First-principles data

compound  space group  system  method  remark  net spin moment [Bohr magnetons per atom]
Cu3NiCo3  #44  (010) surface plane, 7.0 Å slab  DFT (PBEsol)  -  0.80
BaFe2Se4  I4/m  (100) surface, 11.5 Å film  DFT (r2SCAN)  -  0.86
NiPd3  -  (0001)-oriented slab, about 9 Å thick, with platinum in place of the outermost palladium  DFT (LDA)  -  0.46
BaSr  -  (10-10) film, about 11 Å thick, with Eu for the outermost Ba  LDA+U  -  1.21
SnCoRuMn  #216  -  hybrid DFT (HSE06)  -  1.23
Ni5Co  #123  (110) surface plane, 5.2 Å slab  DFT (PBEsol)  -  0.91
NiIrO4  #109  (110) surface plane, 6.6 Å slab  DFT (r2SCAN)  -  0.31
HoCrO4  I41/amd  -  MS1  -  0.78
Mn2As  #216  -  DFT (LDA)  doubtful  0.33
Mn2MgCl6  #12  freestanding sheet, 2-layer-thick film  DFT (LDA)  not the ground state  1.11
MnFePd4Al8  P2/m  -  r²SCAN+SOC  -  0.29
IrTi2O5  #12  (100) surface plane, 9.6 Å slab  DFT (PBEsol)  -  0.00
Al5CuPtCo  #99  (110) surface plane, 10.0 Å slab  DFT (PBEsol)  -  0.00
NiFe3Mn  #107  (100) surface plane, 9.7 Å slab  DFT (PBEsol)  -  1.93
AgFe2S3  -  (001)-oriented slab, about 11 Å thick, with tellurium in place of the outermost sulfur  DFT (LDA)  -  0.32
ZnRh5Fe4  #123  (110) surface plane, 8.4 Å slab  DFT (PBEsol)  -  1.70
FeCo4  -  (0001) film, about 8 Å thick ({111} on the underlying cubic axes), with Ni for the outermost Co  LDA (VWN)  -  1.58
NiFePd2Co6  #38  -  DFT (PBEsol)  -  1.39
SrMnNiGe2  I-4m2  -  DFT (PBEsol)  -  0.55
HgMnK2Cl6  #2  -  hybrid DFT (HSE06)  not the ground state  0.50
SnCdEu  #186  -  DFT (PBEsol)  -  2.33
Co3Fe3Mn2Hf4  #2  -  hybrid DFT (HSE06)  -  1.21
IrFe2  #12  -  DFT (r2SCAN)  -  2.16
Ni2PdFe2Mn  #123  -  BEEF-vdW  -  1.82